[r²SCAN on r²SCAN+rVV10 geometries] clean TiN(100) surface, C atom (in C2H6N; bonded to 3 H and N; one of 2 alike) of the adsorbed product of the step W(NtBu)2(NMe2)2 → W(NtBu)2(NMe2)* + NMe2*, θ = 0.86 nm⁻² (remark: the product may have lower forms; the hole is probably overscreened in this small cell): Bader charge of C (with the core hole, counting its charge) = -0.76 e, adsorbate's gain of Bader electrons with the core hole (which overstates the charge transfer) = 0.62
[r²SCAN on r²SCAN+rVV10 geometries] F/a-HfO₂ at 6.7 F atoms nm⁻², C atom (bonded to 3 H and C; one of 2 alike) of intact adsorbed acetylacetone (enol), θ = 0.84 nm⁻² (remark: one small patch, and a learned potential made the glass; the surface is metastable, as it has a lower form): Bader charge of C (ground state) = 0.02 e, Bader charge of C (with the core hole, counting its charge) = -1.16 e, adsorbate's gain of Bader electrons with the core hole (which overstates the charge transfer) = 0.08, range of the initial-state C 1s shifts over the like atoms (highest less lowest) = 0.11 eV
[r²SCAN on r²SCAN+rVV10 geometries] F/Si(100)-(2×1) (1 ML, one F per dimer atom), C atom (in C2H6N; bonded to 3 H and N; one of 2 alike) of reacted Ti(NMe2)4 (split into C6H18FN3Ti (with F from the slab, with no bond to the surface) and C2H6N (on Si)), θ = 0.85 nm⁻² (remark: other products may be lower): Bader charge of C (ground state) = 0.37 e, Bader charge of C (with the core hole, counting its charge) = -0.78 e, adsorbate's gain of Bader electrons with the core hole (which overstates the charge transfer) = 0.16, range of the initial-state C 1s shifts over the like atoms (highest less lowest) = 0.12 eV
[r²SCAN on r²SCAN+rVV10 geometries] adsorbate-free 4H-SiC(11-20) surface, surface C atom (bonded to 3 Si, and to Ga of the adsorbate; level with the adsorbate-free surface's top heavy atom) beside reacted GaMe3 (split into C2H6Ga (on C) and CH3 (on Si)), θ = 0.93 nm⁻² (remark: other products may be lower): Bader charge of C (ground state) = -2.47 e, Bader charge of C (with the core hole, counting its charge) = -2.22 e